Simulation summary

| Compound | Symmetry | Method | Result |
|---|---|---|---|
| Bi₅CoFe₄O₁₅ | P1, #1 | r2SCAN+U | volume 13.5 Å³ per atom |
| KTlMgBr₄ | P2₁/m, #11 | r2SCAN+rVV10 | nearest neighbours (Mg–Br) 2.47 Å; nearest neighbours (K–Br) 3.27 Å; nearest neighbours (Tl–Br) 3.31 Å |